Simulation summary

When GdDyCu₂O₂S₂ [P4mm, no. 99] is calculated with DFT (r2SCAN), the total magnetization excluding the 4f moments of dysprosium is 0.00 μB per formula unit.
We ran DFT (r2SCAN) on EuDyPd₂In₄ intermetallic [Amm2, no. 38] and found that its total magnetization excluding the 4f moments of dysprosium is 7.25 μB per formula unit, its net magnetisation with the 4f moments on Dy omitted is 0.47 T and its percentage spin polarisation at EF without the 4f moments of Dy is 31.